compound	case	method	remark	result
non-crystalline In–Ga–Zn oxide with [In]:[Ga]:[Zn] = 5:1:6	In atom (bonded to 5 O; 3.11 Å from the defect) at interstitial H (charge -1; as a hydroxyl; nearest metals In at 2.6 Å, In at 2.7 Å, In at 2.7 Å, Zn at 2.8 Å and Ga at 2.9 Å)	HSE06 on r2SCAN geometries	such values missed their lab check, which had only other elements; a learned potential made the glass; metals trap two of the electrons, and in HSE06 such forms are almost never as stable as charge +1; includes a lasting rearrangement of the glass	¹¹⁵In C_Q -127 MHz
non-crystalline In–Ga–Zn oxide with [In]:[Ga]:[Zn] = 4:1:1	In atom (bonded to 6 O at 2.09 to 2.40 Å), defect-free, melt-quenched sample 4	r2SCAN meta-GGA	such values missed their lab check, which had only other elements; a learned potential made the glass	¹¹⁵In C_Q -212 MHz; quadrupolar asymmetry 0.65